Relaxed structures from a DFT study of an N vacancy near the interface of SiO2 on the polar faces of Al0.25Ga0.75N

They can include metastable forms and reference structures, such as a clean host or a free molecule. Learned potentials proposed many of the starting structures, and made any amorphous part.

A periodic cell (Al20Ga59H6N74O73Si33, charge -3), relaxed in HSE06:
265
Lattice="11.4786 0 0 -0.4415 11.4701 0 0.8757 -0.6175 24.9292" pbc="T T T"
N 2.268 8.861 0.403
N 8.461 7.21 0.493
N 9.364 4.183 0.644
N 4.591 11.078 0.551
N 6.21 4.917 0.699
N 3.265 5.739 0.676
N 0.124 6.467 0.667
N 5.398 7.95 0.654
N 1.838 0.434 0.822
N 7.188 1.928 0.822
N 0.994 3.418 0.804
N 10.719 9.585 0.799
N 7.752 10.342 0.803
N 10.334 1.157 0.885
N 4.096 2.722 0.905
Ga 7.993 5.428 1.246
Ga 1.886 7.05 1.242
Ga 10.264 7.737 1.227
Ga 4.061 9.314 1.193
Ga 6.761 0.111 1.325
Ga 3.708 0.873 1.279
Ga 11.115 4.721 1.32
Ga 7.183 8.538 1.304
Al 1.014 10.082 1.252
Al 0.552 1.682 1.425
Ga 8.973 2.418 1.38
Ga 2.747 3.999 1.395
Al 4.986 6.192 1.354
Al 9.453 10.878 1.409
Ga 5.872 3.195 1.464
N 1.056 9.999 3.143
N 3.68 0.887 3.227
N 11.123 4.718 3.248
N 7.99 5.472 3.213
N 4.966 6.24 3.24
N 1.932 7.036 3.205
N 10.232 7.742 3.181
N 7.115 8.509 3.226
N 4.064 9.246 3.165
N 6.732 0.118 3.252
N 0.575 1.681 3.271
N 8.928 2.437 3.303
N 2.76 4.034 3.308
N 9.4 10.821 3.263
N 5.871 3.239 3.357
Ga 1.895 0.351 3.826
Ga 10.735 9.527 3.845
Ga 10.274 1.153 3.904
Ga 7.163 1.906 3.944
Ga 4.081 2.697 3.906
Ga 0.99 3.468 3.929
Ga 9.35 4.233 3.919
Al 6.274 5 3.917
Al 3.219 5.777 3.896
Ga 0.126 6.506 3.866
Ga 8.469 7.246 3.885
Al 5.377 8.011 3.852
Al 2.34 8.782 3.851
Ga 7.614 10.302 3.894
Ga 4.526 11.046 3.878
N 1.855 0.357 5.731
N 5.363 8.049 5.739
N 2.356 8.762 5.743
N 10.248 1.144 5.814
N 4.072 2.707 5.809
N 0.953 3.479 5.841
N 9.395 4.239 5.846
N 6.274 4.995 5.796
N 3.185 5.786 5.78
N 0.147 6.476 5.81
N 8.469 7.266 5.814
N 10.71 9.532 5.764
N 7.561 10.331 5.818
N 4.534 11.039 5.802
N 7.134 1.872 5.854
Al 6.696 0.114 6.441
Ga 3.618 0.891 6.386
Ga 0.555 1.646 6.432
Al 1.891 7.021 6.426
Ga 10.255 7.76 6.446
Al 4.086 9.289 6.433
Ga 1.007 10.045 6.422
Ga 9.364 10.808 6.43
Ga 8.915 2.42 6.462
Ga 5.84 3.205 6.503
Ga 2.744 3.989 6.465
Al 11.14 4.727 6.452
Ga 8.026 5.486 6.518
Ga 4.957 6.276 6.513
Ga 7.117 8.534 6.488
N 3.519 0.991 8.242
N 6.689 0.137 8.289
N 0.549 1.615 8.338
N 11.133 4.702 8.32
N 1.894 7.006 8.3
N 4.135 9.265 8.3
N 1 10.096 8.334
N 9.348 10.797 8.335
N 8.894 2.414 8.366
N 5.811 3.233 8.444
N 2.775 3.963 8.389
N 10.225 7.763 8.358
N 7.08 8.498 8.426
N 7.977 5.456 8.45
N 5.01 6.263 8.483
Ga 10.24 1.126 8.94
Al 1.864 0.378 8.971
Al 4.049 2.669 8.956
Ga 0.989 3.407 9.005
Ga 9.366 4.187 9.023
Ga 0.107 6.506 8.951
Ga 2.354 8.836 8.998
Ga 10.717 9.553 9.037
Ga 7.54 10.328 8.988
Ga 4.447 11.143 9.03
Ga 7.132 1.862 9.066
Ga 3.215 5.736 9.074
Ga 8.464 7.261 9.092
Al 5.352 8.048 9.145
Al 6.264 4.963 9.153
N 1.907 0.429 10.819
N 10.257 1.14 10.84
N 4.08 2.599 10.813
N 0.961 3.348 10.927
N 9.404 4.122 10.934
N 0.164 6.524 10.865
N 2.428 8.711 10.863
N 10.632 9.546 10.929
N 7.543 10.335 10.887
N 7.223 1.842 11.004
N 8.48 7.219 11.018
Ga 3.821 0.616 11.051
N 6.282 4.917 11.112
N 3.172 5.706 11.058
N 5.356 8.038 11.104
Al 1.89 7.039 11.277
Ga 9.34 10.824 11.365
Al 0.568 1.548 11.454
Al 8.984 2.369 11.538
Ga 11.198 4.711 11.49
Ga 5.8 3.041 11.567
Ga 2.744 3.806 11.628
Ga 7.184 8.557 11.623
Ga 8.132 5.414 11.686
Ga 10.286 7.795 11.675
Ga 4.946 6.22 11.829
Al 3.94 9.16 11.866
Ga 6.785 0.132 12.004
Ga 0.961 10.116 12.115
O 4.501 10.865 12.102
O 11.707 1.19 13.12
O 5.509 2.126 13.165
H 2.747 3.765 13.162
O 11.38 5.129 13.249
H 10.401 7.798 13.207
O 9.233 2.178 13.252
O 8.691 5.29 13.424
O 3.198 8.597 13.377
O 7.484 9.012 13.386
O 5.014 6.192 13.706
O 9.1 11.117 13.706
Si 7.474 10.565 13.824
Si 10.301 1.155 13.886
Si 10.1 5.242 14.191
Si 5.346 2.397 14.719
Si 3.231 9.009 14.923
O 4.161 10.325 15.039
O 3.827 2.811 15.085
O 6.454 3.539 15.066
Si 4.402 6.307 15.183
O 10.156 6.528 15.23
O 10.24 4.019 15.258
O 3.086 5.322 15.284
O 6.844 10.636 15.337
O 10.695 1.48 15.436
O 5.665 1.147 15.689
O 1.263 3.282 15.674
O 3.908 7.764 15.673
Si 2.787 3.814 15.78
O 1.857 9.273 15.789
Si 5.352 11.027 15.847
Si 11.182 2.942 15.962
O 7.963 5.422 16.167
Si 7.314 3.93 16.345
Si 9.086 6.584 16.409
O 5.42 6.038 16.453
O 8.639 8.152 16.616
O 10.91 9.574 16.701
O 8.374 2.808 16.823
Si 0.978 9.28 17.131
O 3.144 3.805 17.35
Si 9.467 9.306 17.395
O 5.124 10.579 17.385
O 10.852 2.971 17.574
O 6.305 3.977 17.63
O 8.572 10.637 17.686
Si 5.837 5.497 17.916
O 9.678 6.182 17.872
O 1.057 7.885 18.001
Si 9.331 2.837 18.133
O 1.483 10.472 18.15
Si 3.23 4.567 18.741
O 7.12 6.141 18.728
Si 5.493 -0.445 18.922
O 1.943 5.517 18.948
O 4.548 5.506 18.885
O 9.871 8.821 18.895
Si 8.556 -0.017 19.033
O 9.153 1.473 18.97
Si 8.666 5.672 19.029
O 4.535 0.858 19.088
O 8.886 4.064 19.114
O 6.982 0.03 19.292
Si 1.491 7.02 19.306
Si 1.725 -0.447 19.664
O 3.351 3.358 19.786
O 4.554 9.736 19.803
O 2.13 1.098 19.895
Si 3.597 1.795 20.031
O 2.76 7.763 19.977
O 11.231 10.813 20.098
Si 10.02 9.762 20.199
O 8.707 10.674 20.333
O 9.12 6.364 20.412
O 11.764 6.81 20.398
Si 3.353 9.088 20.685
O 2.179 10.193 20.718
Si 10.364 7.074 21.149
O 10.22 8.671 21.35
O 4.334 1.862 21.461
O 5.769 -0.259 22.091
O 3.659 8.677 22.233
Si 5.233 1.161 22.574
O 10.211 6.488 22.687
O 6.168 8.643 23.128
O 5.333 4.204 23.194
O 1.56 7.33 23.206
O 10.182 1.936 23.339
O 6.424 1.959 23.328
O 8.764 4.106 23.325
O 11.487 4.258 23.256
O 2.745 4.747 23.298
O 7.424 6.282 23.378
O 8.182 -0.546 23.536
O 1.524 0.892 23.453
O 4.698 6.621 23.5
Si 2.687 8.406 23.525
O 8.742 8.359 23.516
Ga 6.002 10.372 23.525
O 1.994 9.89 23.612
O 10.31 10.38 23.579
O 4.1 0.679 23.705
Ga 7.003 3.739 23.696
Ga 1.168 5.591 23.656
Si 8.97 6.784 23.695
Si 10.19 3.477 23.764
Si 4.195 5.101 23.814
Si 6.16 7.248 23.816
Ga 11.259 0.617 23.851
Si 2.69 -0.034 24.002
Si 8.846 9.881 23.973
H 8.029 1.276 24.729
H 1.892 2.789 24.711
H 11.536 9.058 24.71
H 5.058 2.148 24.824

A periodic cell (Al20Ga59H6N74O73Si33, charge +2, net moment 1 μB), relaxed in HSE06:
265
Lattice="11.4786 0 0 -0.4415 11.4701 0 0.8757 -0.6175 24.9292" pbc="T T T"
N 8.485 7.167 0.48
N 2.296 8.816 0.461
N 4.609 11.049 0.606
N 9.393 4.141 0.7
N 3.289 5.695 0.735
N 0.157 6.426 0.724
N 5.411 7.91 0.701
N 6.231 4.873 0.765
N 1.875 0.396 0.886
N 7.211 1.884 0.893
N 1.026 3.371 0.871
N 10.745 9.543 0.856
N 7.765 10.303 0.86
N 10.357 1.119 0.956
N 4.125 2.671 0.976
Ga 8.019 5.394 1.249
Ga 10.283 7.691 1.233
Ga 4.085 9.28 1.221
Ga 3.736 0.826 1.332
Ga 11.146 4.677 1.347
Ga 1.917 7.01 1.277
Ga 7.207 8.491 1.308
Al 1.045 10.041 1.28
Ga 6.777 0.064 1.365
Ga 8.997 2.378 1.422
Ga 2.78 3.951 1.436
Al 5.01 6.151 1.389
Al 9.473 10.834 1.439
Al 0.581 1.633 1.474
Ga 5.898 3.151 1.518
N 10.258 7.684 3.221
N 4.096 9.194 3.233
N 1.089 9.946 3.209
N 6.759 0.055 3.321
N 3.716 0.823 3.309
N 0.612 1.613 3.343
N 11.157 4.654 3.299
N 8.02 5.418 3.251
N 4.995 6.184 3.299
N 1.963 6.972 3.274
N 7.146 8.452 3.264
N 9.426 10.761 3.318
N 8.954 2.374 3.372
N 5.894 3.172 3.437
N 2.798 3.962 3.378
Ga 1.938 0.29 3.866
Ga 10.304 1.087 3.924
Ga 1.022 3.407 3.949
Ga 9.376 4.18 3.923
Al 6.31 4.94 3.932
Al 3.253 5.708 3.919
Ga 0.15 6.445 3.868
Ga 8.494 7.187 3.892
Al 5.413 7.955 3.867
Al 2.374 8.72 3.876
Ga 10.763 9.465 3.852
Ga 7.643 10.238 3.914
Ga 4.56 10.982 3.922
Ga 7.19 1.837 3.979
Ga 4.109 2.623 3.958
N 1.924 0.29 5.819
N 6.313 4.919 5.843
N 3.225 5.693 5.842
N 5.405 7.979 5.793
N 2.394 8.681 5.812
N 10.745 9.463 5.813
N 10.293 1.063 5.873
N 7.165 1.787 5.927
N 4.097 2.602 5.915
N 0.99 3.402 5.896
N 9.424 4.171 5.879
N 0.167 6.397 5.857
N 8.495 7.198 5.856
N 7.599 10.262 5.886
N 4.58 10.957 5.902
Ga 0.599 1.571 6.429
Ga 8.956 2.357 6.44
Al 11.163 4.641 6.447
Al 1.909 6.925 6.4
Ga 10.279 7.685 6.431
Al 4.128 9.201 6.442
Ga 1.038 9.974 6.409
Ga 9.399 10.73 6.442
Al 6.744 0.033 6.49
Ga 3.68 0.789 6.466
Ga 5.879 3.135 6.507
Ga 2.771 3.898 6.479
Ga 8.069 5.415 6.522
Ga 5.007 6.202 6.492
Ga 7.162 8.465 6.502
N 1.912 6.883 8.315
N 6.721 0.034 8.414
N 3.646 0.811 8.44
N 0.629 1.517 8.377
N 8.943 2.334 8.365
N 11.157 4.584 8.352
N 10.248 7.686 8.384
N 4.163 9.169 8.379
N 1.045 10.012 8.368
N 9.392 10.707 8.41
N 5.845 3.156 8.487
N 2.804 3.836 8.481
N 8.025 5.383 8.492
N 5.056 6.196 8.514
N 7.121 8.435 8.492
Ga 10.29 1.067 8.899
Ga 0.093 6.389 8.903
Ga 2.355 8.69 8.87
Al 1.913 0.284 8.994
Ga 7.197 1.825 9.032
Al 4.125 2.558 8.985
Ga 0.98 3.298 9.002
Ga 9.386 4.091 9.039
Ga 3.275 5.65 8.978
Ga 10.763 9.449 8.982
Ga 7.604 10.229 9.05
Ga 4.515 10.978 8.989
Al 6.312 4.891 9.14
Ga 8.491 7.182 9.11
Al 5.418 7.958 9.159
N 10.292 1.091 10.801
N 0.132 6.395 10.824
N 2.331 8.583 10.801
N 1.876 0.26 10.884
N 4.097 2.548 10.878
N 7.269 1.829 10.969
N 9.429 4.008 10.979
N 10.804 9.465 10.976
N 7.676 10.25 11.041
O 4.342 10.895 10.99
N 0.984 3.197 11.058
N 6.314 4.882 11.102
N 3.2 5.645 11.052
N 8.51 7.187 11.066
Ga 2.757 3.809 11.242
Al 1.839 6.869 11.157
N 5.343 8.05 11.171
Ga 9.486 10.778 11.289
Ga 11.186 4.613 11.527
Ga 1.127 9.943 11.468
Al 0.504 1.369 11.562
Al 9.017 2.253 11.575
Ga 5.875 3.03 11.587
Al 3.881 9.234 11.639
Ga 3.557 0.867 11.735
Ga 8.163 5.345 11.676
Ga 10.321 7.668 11.687
Ga 5.003 6.178 11.81
Ga 7.225 8.491 11.772
Ga 6.895 0.139 11.858
O 2.667 9.579 13.045
O 11.532 0.582 13.095
O 5.562 2.083 13.131
H 3.287 0.83 13.242
O 9.151 1.69 13.237
O 11.454 5.182 13.232
H 10.6 7.844 13.19
O 8.761 5.239 13.385
O 5.023 6.103 13.63
O 7.58 8.703 13.598
Si 10.237 0.817 14.063
Si 10.159 5.291 14.169
O 9.109 10.792 14.373
Si 5.368 2.424 14.684
Si 3.005 9.346 14.656
O 3.443 7.815 14.758
Si 7.96 9.705 14.759
O 4.245 10.353 14.823
O 6.391 3.669 14.895
O 3.826 2.828 15.018
Si 4.188 6.401 14.975
O 2.998 5.289 15.114
O 10.119 6.667 15.098
O 10.289 4.085 15.216
O 10.742 1.509 15.425
O 6.736 10.397 15.507
O 5.778 1.155 15.602
O 1.267 3.245 15.643
Si 2.778 3.817 15.766
O 1.861 9.583 15.766
Si 5.281 11.035 15.848
O 7.761 5.793 15.875
Si 11.177 2.983 15.964
Si 7.19 4.253 16.148
Si 8.935 6.88 16.134
O 8.663 8.691 16.095
O 5.061 6.535 16.364
O 8.275 3.183 16.657
O 10.981 9.823 16.666
Si 1.032 9.478 17.16
O 3.111 3.926 17.318
O 6.11 4.372 17.342
Si 9.521 9.694 17.302
O 4.788 10.653 17.323
O 10.732 3.081 17.531
O 8.635 11.021 17.526
O 9.361 6.726 17.66
Si 5.601 5.846 17.758
O 1.057 8.021 17.897
Si 9.171 3.14 18.012
O 1.541 10.608 18.209
O 6.903 6.501 18.513
Si 3.135 4.681 18.736
O 4.398 5.701 18.804
O 9.694 9.071 18.762
Si 5.349 -0.374 18.884
Si 8.459 0.256 18.913
O 8.822 1.821 18.864
O 8.77 4.471 18.852
O 1.818 5.611 18.908
Si 8.446 6.061 18.851
O 6.897 0.019 19.047
O 4.49 0.981 19.106
Si 1.394 7.139 19.252
Si 1.715 -0.33 19.738
O 3.337 3.477 19.774
O 4.452 9.819 19.787
O 2.109 1.212 19.982
O 2.645 7.866 19.955
O 11.193 10.911 20.035
Si 3.579 1.914 20.088
Si 9.903 9.966 20.128
O 9.109 -0.482 20.198
O 8.924 6.664 20.246
O 11.584 7.006 20.246
Si 3.28 9.151 20.708
O 2.12 10.277 20.801
Si 10.202 7.242 21.053
O 10.021 8.843 21.256
O 4.346 1.944 21.501
O 5.783 -0.226 22.098
O 3.636 8.67 22.219
O 10.094 6.532 22.528
Si 5.23 1.185 22.604
O 5.368 4.226 23.227
O 1.58 7.297 23.247
O 6.121 8.643 23.196
O 11.453 4.314 23.297
O 10.208 1.926 23.39
O 6.419 1.954 23.395
O 8.779 4.123 23.403
O 2.759 4.681 23.362
O 7.389 6.266 23.394
O 1.536 0.856 23.531
Ga 6.006 10.387 23.534
O 8.193 -0.561 23.591
O 4.653 6.621 23.565
O 8.718 8.338 23.562
Si 2.722 8.364 23.551
O 4.11 0.667 23.733
Ga 7.016 3.723 23.739
Ga 1.206 5.562 23.696
Si 8.946 6.752 23.665
O 2.032 9.848 23.694
O 10.325 10.347 23.661
Si 10.205 3.468 23.809
Ga 11.269 0.592 23.904
Si 4.205 5.074 23.859
Si 6.136 7.233 23.852
Si 8.849 9.854 24.023
Si 2.716 -0.067 24.055
H 8.048 1.238 24.798
H 1.933 2.728 24.777
H 11.565 9.026 24.766
H 5.102 2.086 24.893
